- a Si dangling bond (backed by three O) near the interface of SiO2 on the polar faces of 4H-SiC, 4.6 Å into the amorphous SiO2 from interface 1, the Si face, (0001), of 4H-SiC against SiO2, total charge 0, reaction: Si• + HF → Si-F + H: LC-ωPBE (remark: one path at one site in one model; an end point may not be fully relaxed; not checked against measurements) asymptotic reaction energy (separated reactants to separated products) -1.01 eV
- adsorbate-free Ru(0001), band of the antisymmetric C-H stretch of CH3 bonded to three Ru (2 modes per cell) at the reacting site after the step OMe* → O* + CH3* (earlier: OMe is adsorbed alone), 1.0 nm² per periodic cell: r2SCAN+rVV10 (remark: such values missed their lab check in r2SCAN+rVV10; the product may have lower forms) harmonic band position averaged over modes with intensities as weights 2843 cm⁻¹, anharmonic wavenumber estimated from a Morse potential 2699 cm⁻¹, harmonic band position after H → D exchange 2099 cm⁻¹
- HZO [Pc], H_i-W_Hf associate, net magnetization 2 μB (q = +1), 1 μB (q = 0), metastable geometry for q = +1: DD-r2SCAN (remark: a lower electronic state was found; the host also self-traps holes; such values missed their lab check) Eem^vert (h⁺ capture, initial q = 0) 0.84 eV
- one selenium atom on free-standing monolayer hexagonal BN with a 21.8° tilt boundary made of pentagons and heptagons, with B–B bonds, two-sided asymmetry of the relaxed defect, with one side defined as upper: transition-state theory on r2SCAN+rVV10 (remark: not checked against measurements; bonds of the sheet break open; the atom probably desorbs more easily than it passes; rough, by a factor of ten or more; no tunnelling) log10 of the barrier-crossing rate through the sheet in s⁻¹, guest landed from above, 25 °C -82.3, log10 of the prefactor for crossing the barrier through the sheet in s⁻¹ (from where it lands from above, 25 °C) 12.2, log10 of the barrier-crossing rate through the sheet in s⁻¹, guest landed from above, 400 °C -29.6, log10 of the prefactor for crossing the barrier through the sheet in s⁻¹ (from where it lands from above, 400 °C) 12.2
- intermediate of the gas-phase oxidative addition MoHCp(CO)2 + H2 → MoH3Cp(CO)2, on the singlet surface, new bonds made with the old ones still present: ωB97M-V//ωB97X-D3(BJ) (remark: not checked against measurements) H_rel (298 K, separated reactants as zero) -101.2 kJ mol⁻¹
- NiAl(110)-supported W_6 cluster (bare support), lowest-energy structure found, unreacted with the surface: RPBE (remark: the same calculation in r2SCAN+rVV10 missed its lab check; a larger cell may hold a lower, longer shape; rests on an intact structure that is metastable against reacting with the surface) detachment energy of one atom to an isolated adatom 2.39 eV
- silicon-I, Si_i-Bi_Si associate, charge 0, spin 1/2, about Cs symmetry, nucleus: Bi with 5 Si at 2.53 to 3.06 Å, part of the defect and with the most spin: HSE (remark: the isotropic part lacks core polarization) ²⁰⁹Bi hyperfine coupling, principal component smallest in absolute value 136 MHz, intermediate-magnitude principal value of the ²⁰⁹Bi hyperfine tensor -1210 MHz, ²⁰⁹Bi Azz (principal hyperfine value of largest magnitude) -1220 MHz
- a free-standing (101) film of 6 cation layers cut from tetragonal (P42/nmc) ZrO2, indexed on a 3.6 × 3.6 × 5.2 Å cell, bare, doped with 2 Sm for Zr and 1 O vacancy per 45 Å² cell, dopants in the second cation layer: r2SCAN+rVV10 (remark: this method missed its lab check; the doped film is only metastable with the dopants in the middle) dopant segregation energy referenced to the mid-film site, negative when segregation is favored -0.433 eV per Sm
- Rh(CH2CHCH2)3* → Rh(CH2CHCH2)2* + CH2CHCH2* on Rh(111) with 1.9 CH2CHCH2/nm² preadsorbed, slab cell with a surface area of 1.57 nm²: rev-vdW-DF2 (remark: this method missed its lab check on clean surfaces' barriers; the barrier may be far too high, as the path may not begin at the reactant's lowest pose; any barrier to entering the layer is left out; DFT didn't follow the whole path) transition-state energy referenced to the vapour-phase reactant -0.81 eV
- α-cristobalite SiO2(101) slab with single (Q3) silanols at a coverage of 4.9 nm⁻², Cl atom (in Cl3HW; bonded to W; Cl-W 2.32 Å; one of 2 alike) of the adsorbed product of the step O-WCl4* + AlHMe2 → O-WHCl3* + AlMe2Cl (earlier: WCl5 binds at O-H and loses Cl as HCl), adsorbate coverage of 0.61 per nm²: HSE06 ΔSCF on r2SCAN+rVV10 geometries (remark: its lab check passed, but had no case like this; the product may have lower forms) Cl 2p3/2 core-level binding energy (CLBE, from the surface's pre-adsorption vacuum level, aligned to one measured peak) 204.17 eV
- amorphous In-Ga-Zn oxide (In:Ga:Zn = 1:2:1), In atom (bonded to 5 O; to 6 O without the defect; 2.41 Å from the defect) at an O vacancy (charge +2; the missing O was bonded to 2 In and 1 Ga; nearest metals Ga at 2.4 Å, In at 2.4 Å, In at 2.4 Å, Zn at 3.0 Å and In at 3.6 Å): r²SCAN (remark: not checked against measurements; a learned potential made the glass; without the cell's charged background, about 0.2 eV higher per unit of positive charge; with the core hole its sign may differ) In 1s binding energy shift without final-state effects, relative to the In average in the defect-free film 0.40 eV, change in the atom's initial-state In 1s binding energy on introducing the defect 0.52 eV
- clean (10-10)-oriented GaN surface, surface Ga atom (bonded to 3 N, and to C of the adsorbate; 0.1 Å above the adsorbate-free surface's top heavy atom) beside intact adsorbed AlEt3, adsorbate coverage of 1.01 per nm²: HSE06 ΔSCF on r2SCAN+rVV10 geometries (remark: its lab check passed, but had no case like this; at best metastable, as a reacted form is lower) XPS chemical shift of Ga 2p3/2 from the substrate component 0.19 eV
- HfS2 (P-3m1) with Nb on 2.08% of the Hf sites (3.1×10²⁰ cm⁻³), bulk layered crystal, periodic array of neutral dopants, at the undoped r2SCAN+rVV10 lattice, site symmetry 2/m, no spin-orbit coupling: TASK on r2SCAN+rVV10 geometries (remark: not checked against measurements; another form is close in energy, and other methods may prefer it; other states lie between the host-like edges) calculated doping-induced change in the separation of the host-like conduction and valence band edges 0.004 eV
- HCOO on EtCp-precovered Ir(111) (1.2 EtCp/nm²), slab cell with a surface area of 1.61 nm²: RPBE//rev-vdW-DF2 (remark: the same calculation in rev-vdW-DF2 missed its lab check on clean surfaces) energy of formation from H2O(g), CH4(g) and H2(g) 2.13 eV
- a-In–Ga–Zn–O with cation ratio In:Ga:Zn = 2:1:2, O atom (bonded to 2 Ga and 1 Zn; 2.91 Å from the defect) at an O vacancy with one H 3.5 Å away (charge -1; as H on metal; the missing O was bonded to 1 In, 1 Ga and 1 Zn; the metals nearest to the vacant site are Zn at 1.7 Å, In at 1.9 Å, In at 2.4 Å, Zn at 3.3 Å and In at 3.4 Å): r²SCAN (remark: such values missed their lab check; a learned potential made the glass; it may ionize in a larger cell; metals trap two of the electrons, and in HSE06 such forms are almost never as stable as charge +1) electric quadrupole coupling constant C_Q of the O-17 nucleus 4.63 MHz, EFG tensor asymmetry 0.30
- the reaction Co(Me-amd)2(g) + Si2H6(g) → CoSi2(s) + 2 CH3CHNCH3(g) + 2 HCN(g) + 4 H2(g), Me-amd: N,N'-dimethylacetamidinate: RPBE//rev-vdW-DF2 (remark: this method missed its lab check, putting depositions too far uphill) E_elec(products) − E_elec(reactants) 0.39 eV, ΔrG at 200 °C, pi = 1 bar for every gas -3.78 eV, ΔrG at 300 °C, pi = 1 bar for every gas -4.52 eV, ΔrG at 400 °C, pi = 1 bar for every gas -5.27 eV
- (0001)-oriented wurtzite-phase ZnO, surface-hydroxylated to 5.6 bridging OH groups/nm², surface O atom (bonded to H and Zn, and to Ga of the adsorbate; 0.4 Å above the adsorbate-free surface's top heavy atom) beside the adsorbed product of the step O-H* + O-GaMe2* → (O)2GaMe* + CH4 (earlier: GaMe3 binds at O-H and loses Me as CH4), adsorbate coverage of 0.92 per nm²: r2SCAN+rVV10 (remark: the slab has an unscreened polarization field; the product may have lower forms) O-H bond distance 0.96 Å, O-Zn bond distance 2.17 Å, surface–adsorbate O–Ga bond length 1.97 Å
- Sb_6 on unpassivated Ge(100) p(2×2) (buckled-dimer reconstruction), lowest-energy structure found, unreacted with the surface: GGA-PBEsol (remark: the same calculation in r2SCAN+rVV10 missed its lab check) cohesive energy per atom of the adsorbed cluster, including its bonding to the surface, vs. free atoms (positive = bound) 3.43 eV, fragmentation energy into adsorbed clusters of 4 and 2 atoms -0.03 eV, fragmentation energy into adsorbed clusters of 3 and 3 atoms 1.14 eV
- P21/c Hf0.5Zr0.5O2 co-doped with 6.25% Al on the cation sublattice and 3.12% H on the anion sublattice, fully relaxed, single Hf15Zr15Al2O62H2 SQS: r2SCAN+rVV10 one third of the trace of the static dielectric tensor at fixed strain 17.9, smallest principal value of εr^S (static) 15.0, intermediate principal value of the clamped static dielectric tensor 18.5, ε_max^S (static, largest principal value) 20.3
- clean GaAs(110), strained by +1.5% in its plane, reaction AsH3(g) → AsH2* + H* (dissociative adsorption; AsH2 goes to the Ga atom and H to the As atom) at two bonded surface atoms (bare Ga and bare As), 1.39 nm² cell: rev-vdW-DF2//r2SCAN+rVV10 (remark: r2SCAN+rVV10 missed its lab check on barriers) activation energy with respect to the adsorbed reactant 1.12 eV, energy of the transition state above the separated reactants 0.61 eV, activation energy of the reverse reaction 1.22 eV
- InAl3P4 [P-43m], point defect Cd_In, ordered alloy: r²SCAN number of unpaired electrons in the 0 charge state 1, number of unpaired electrons in the -1 charge state 0.0, local magnetic moment on the Cd atom in charge state 0, within its PAW sphere 0.04 Bohr magnetons
- clean (100)-oriented TiN surface, surface Ti atom (bonded to 5 N, and to O of the adsorbate; 0.2 Å above the adsorbate-free surface's top heavy atom) beside the adsorbed product of the step Ti(OiPr)4 → Ti(OiPr)3* + OiPr*, adsorbate coverage of 0.86 per nm²: PBEsol ΔSCF on r2SCAN+rVV10 geometries (remark: its lab check passed, but had no case like this; not fully relaxed in its magnetic state; the product may have lower forms) XPS chemical shift of Ti 2p3/2 from the substrate component 0.51 eV
- a-SiO2/a-InGaZnO4 stack, added O atom (bonded to 1 O at 1.41 Å, 1 Zn at 2.01 Å and 1 In at 2.33 Å; 6.2 Å into the amorphous InGaZnO4 from the interface) at interstitial O (charge +2; 6.2 Å into the amorphous InGaZnO4 from the interface) in a stack: r2SCAN ΔSCF on HSE06 geometries (remark: atoms' shifts narrowly missed their lab check; one small model of the interface; includes a wider rearrangement of the stack; an unsure alignment; atoms move off their sites) O 1s BE shift (reference: mean peak position inside the amorphous InGaZnO4, defect absent) 2.21 eV
- bare RuO2(110), ordered monolayer of the carboxylic acid C5H10O2 (R-COOH → RCOO* + H*, R = butyl, H* on a surface anion): rev-vdW-DF2 (remark: not checked against measurements; r2SCAN+rVV10's magnetism here may be an artefact; a small difference, which magnifies errors; at one density or more, not every molecule is bonded to the surface; at one density or more, protons moved, so the layer isn't quite the equation's product; at one density or more, without spin, though the layer may be magnetic) ΔE_rxn per additional molecule for a coverage change from 3.40 to 5.10 nm⁻² (exothermic if negative) -0.9 eV